| crystal | case | functional | distance from the Mg atom to its nearest neighbour, Se (charge -1) [Å] | displacement of the Mg atom from the lattice site (charge -1) [Å] |
|---|---|---|---|---|
| alpha-Bi₂Se₃ | magnesium-for-bismuth substitution (Mg_Bi) | r²SCAN+rVV10 | 2.71 | 0.10 |